Calculated properties

a mean-field microkinetic model on RPBE//rev-vdW-DF2 (worse than guessing on published processes) gives thermal atomic layer deposition of Mo on Mo(111) from Mo(CO)₆ and O₂, with Mo(CO)₆ dosed first (doses: 10 Pa for 2 s then 100 Pa for 10 s, with 5 s purges) (remark: this model missed its lab check; the model has no sink for the precursor's carbon, so any that stays limits growth; saturation is unsure, as dense layers rebuild the surface; self-limited growth, with solid Mo4O11 favoured) a net GPC (Mo, 100 °C) of 2.4 atoms/nm² and a net GPC (Mo, 200 °C) of 9.2 atoms/nm².
a mean-field microkinetic model on r²SCAN+rVV10//rev-vdW-DF2 (worse than guessing on published processes) predicts that thermal MoF₅/SiH₄ ALD of MoSi₂ on tetragonal MoSi₂(110) with Mo/Si termination (doses: 10 Pa for 2 s then 100 Pa for 10 s, with 5 s purges) (remark: this model missed its lab check; growth from the precursor alone may be false; some by-products' volatility is assumed; self-limited growth; the outcome rests on a by-product's vapour pressure, which is very unsure) has a net GPC (Mo, 200 °C) of 4.6 atoms/nm² and a net GPC (Si, 200 °C) of 9.2 atoms/nm².
a mean-field microkinetic model on optB88-vdW//rev-vdW-DF2 (worse than guessing on published processes) predicts that the Mo₅Si₃ film grown by thermal ALD from successive MoO₂Br₂, SiCl₄ and H₂ exposures, in that order, on Si-terminated Mo₅Si₃(110) (doses: 10 Pa for 2 s then 100 Pa for 10 s then 100 Pa for 10 s, with 5 s purges) (remark: this model missed its lab check; some by-products' volatility is assumed; saturation is unsure, as dense layers rebuild the surface; no growth of Mo5Si3, with solid SiO2 favoured; that may be false, as this functional puts deposition too far uphill) has a net GPC (Mo, 100 °C) of 0.00 atoms/nm², a net GPC (Si, 100 °C) of 0.00 atoms/nm², a net GPC (Mo, 200 °C) of 0.00 atoms/nm², a net GPC (Si, 200 °C) of 0.00 atoms/nm², a net GPC (Mo, 300 °C) of 0.00 atoms/nm² and a net GPC (Si, 300 °C) of 0.0056 atoms/nm².